crystal; symmetry; method; unit-cell parameter a [angstrom]; cell length b [angstrom]; unit-cell parameter c [angstrom]; D_calc [g/cc]; mean nearest-neighbor separation [angstrom]; mean Hf–neighbor distance (8 nearest neighbors) [angstrom]
InRu4Sc2Hf; C2/m; DFT-r2SCAN; 7.864; 4.535; 7.815; 9.961; 2.738; 2.754